Computed values

r2SCAN+rVV10 predicts that HBr/β-Si3N4(10-10) (1.5 molecules nm⁻² adsorbed on the clean surface) (surface area of 1.32 nm² per cell) (remark: a rebuilt layer, which a real surface needn't reach; from a provisional projection) has a mean Br-Si ICOHP (added Br bonded to 1 Si) of -6.99 eV and a mean Br-Si bond order ICOBI (added Br bonded to 1 Si) of 0.91. r2SCAN+rVV10 gives 4H-SiC(0001)–H (one H per topmost Si) after Br substitution at 9.2 sites per nm² (surface area of 0.98 nm² per cell) (remark: a rebuilt layer, which a real surface needn't reach; from a provisional projection; on the hexagonally stacked one of this polytype's two terraces) a mean Br-Si ICOHP (added Br bonded to 1 Si) of -6.87 eV and a mean Br-Si bond order ICOBI (added Br bonded to 1 Si) of 0.92.